the gas-phase insertion TiI4 + SiH2 → Ti(SiH2I)I3 | CCSD(T)//ωB97X-D3(BJ) (remark: the same calculation in ωB97M-V missed its lab check on transition metals' reaction enthalpies) | reaction enthalpy at 298 K: -150.4 kJ/mol
clean W(110) surface, HfCl4 adsorbed on a full inhibitor layer of methanesulfonic acid (bound by MeSO3H → CH3SO3* + ½ H2; 6.1 per nm²), A = 1.48 nm², P = 10 Pa | transition-state theory on r2SCAN+rVV10 (remark: not checked against measurements; with estimated vibrations) | log10 of the equilibrium fractional coverage by the intact molecule, ignoring reactions (250 °C): -4.2
titanium incorporated in place of zirconium in an orthorhombic Hf<sub>0.5</sub>Zr<sub>0.5</sub>O<sub>2</sub> thin-film stack contacted on both sides by TiN(111), at interface 1, 2.8 Å from the electrode's outer plane, bonded to 6 O, 6.3×10¹³ per cm² | LAK (remark: one site in one model; includes another atom's leaving its site) | number of Bader electrons that the electrode gains from the defect: -0.02 | Bader charge of the Ti atom: 1.85 e
single B-for-Ta substitution 4.0 Å under the terminating Al plane of Al<sub>3</sub>Ta(110), B moves off-site on relaxation | rev-vdW-DF2 (remark: this method missed its lab check on pure metals) | substitution energy (B taken from gaseous BH3 minus 3/2 H2, Ta returned to solid Ta): 2.02 eV
TiB2 (P6/mmm), Ru migration by the interstitial mechanism | DFT-r2SCAN (remark: not checked against measurements; may not be converged with the cell's size) | solution energy at the highest saddle (against bulk Ru): 11.18 eV
pseudomorphic Rh on Ti(0001) | r2SCAN+rVV10 | biaxial misfit strain (positive if stretched) (against its own fcc (111)): 9.3 %
clean TiN(100) surface, RuO4 adsorbed on a full inhibitor layer of benzotriazole (bound by benzotriazole → C6H4N3* + ½ H2; 5.0 per nm²), A = 1.78 nm² per cell | optB88-vdW//r2SCAN+rVV10 (remark: not checked against measurements; it binds more strongly between the inhibitors; the adsorbed precursor is ionized, so this holds only at about one per cell) | molecular adsorption energy (negative if bound): -0.82 eV
amorphous multicomponent oxide with In, Ga and Zn cations in a mole ratio of 1:1:2, O atom (bonded to 2 In, 1 Ga and 1 Zn; 3.27 Å from the defect) at an O vacancy holding one H (charge +1; as H on metal; the missing O was bonded to 2 In and 2 Zn; nearest metals In at 1.9 Å, Zn at 2.5 Å, In at 2.6 Å, Zn at 3.0 Å and Zn at 3.4 Å) | DFT-r2SCAN (remark: such values missed their lab check; a learned potential made the glass) | quadrupole coupling C_Q of ¹⁷O: -1.66 MHz | field-gradient asymmetry η: 0.82
gas-phase reaction MoCpEt(CO)3 + NH3 → MoCp(NH2)(CO)3 + C2H6 | r2SCAN-D4//PBE0-D3(BJ) (remark: not checked against measurements) | reaction enthalpy at 298 K: -9.9 kJ/mol
Si vacancy near the interface of SiO2 on 4H-SiC(11-20), interface 2, 3.8 Å deep in SiC (4H polytype), site with C coordination number 4 | DFT-HSE06 (remark: one site in one model; this method missed its lab check) | isotropic C-13 hyperfine coupling of the atom with the most spin (charge state -2): 69.6 MHz
bare Ta(110) surface, ordered monolayer of the carboxylic acid C19H38O2 (R-COOH → RCOO* + ½ H2, R = octadecyl), surface density 5.21 molecules per nm², 2 in each cell | r2SCAN+rVV10 on rev-vdW-DF2 geometries (remark: this kind of calculation missed its lab check; such changes were mostly too negative; a carboxylate has bent over, and binds through its carbon too) | change in work function on coating: -1.72 eV
gaseous BiF3, name: bismuth trifluoride | binary-encounter-Bethe (BEB) theory on Hartree-Fock orbitals with an ωB97M-V threshold (remark: not checked against measurements) | total electron-impact ionization cross section at 200 eV: 5.57 Å² | total electron-impact ionization cross section at 500 eV: 3.63 Å² | total electron-impact ionization cross section at 1000 eV: 2.30 Å²